## CaSc2Te3 (space group P-3m1, #164)
PBEsol results
min. optical phonon freq. at Γ (imag. as negative): 84.54 cm⁻¹
phonon-limited in-plane resistivity ρab at room temperature: 48.10 μΩ cm
e-ph resistivity at room temperature (I ∥ c): 210.8 μΩ cm
electron-phonon interaction constant lambda: 0.357
electron mean free path at room temperature: 4.125 nm

## Pt3Hg2 (space group P-3m1, #164)
PBEsol results
E_form: 0.08 eV per atom